Simulation summary

With TPSS, we obtain for a 2D slab of PbAt₂ (bilayer, 180° twist, At on top of At) a calculated energy gap of 1.96 eV. With hybrid DFT (HSE06), we obtain for Ta2Pd5Ir5 (space group P2/m) (1 + 1 superlattice) a calculated energy gap of 0.00 eV. With HSE06+D3, we obtain for a sheet of LuOBr (two layers, parallel, Br over O) a calculated energy gap of 5.16 eV. Calculations on ZrTiSi4 (space group C2/m) (2 + 2 superlattice) with TASK yield a calculated energy gap of 0.00 eV.